Computed values

Q: What does r²SCAN give for an O atom (bonded to 3 In; 2.62 Å from the defect) at interstitial H (charge -1; as H on metal; nearest metals In at 1.8 Å, Zn at 2.0 Å, In at 2.2 Å, In at 2.7 Å and Zn at 2.8 Å) in amorphous InGaZnO4 (remark: such values missed their lab check; a learned potential made the glass; usually not the lowest form at this charge)?
A: The ¹⁷O quadrupole coupling C_Q (eQV_zz/h) is 3.66 MHz and the quadrupolar asymmetry is 0.22.